(110)-oriented MoCoSi surface [#216], 9.7 Å thick layer by PET-OMat-S (machine-learned potential) → E_surf 1.87 J/m²
Ge2SiN4 [#122], Al replacing Ge (AlGe), Al doping level: 12.5% by DFT-r2SCAN → lattice parameter a 6.733 Å, cell length c 6.608 Å, average distance from the dopant site to its 4 nearest neighbors 1.862 Å, atomic volume change ΔΩ/Ω0 0.132 %
Hf3Zr2SSe9 [#156], neutral Hf-on-Zr antisite defect (HfZr) (site 2 of 2), 45-atom supercell, referenced to the pure elements by HSE06+D3(BJ) (remark: doubtful: it includes the strain energy of another functional's geometry) → E_form 0.04 eV
VB [P21/m] by revTPSS → near-Fermi-level density of states (DOS, window half-width ≈ 0.4 eV) 0.323 states/eV per atom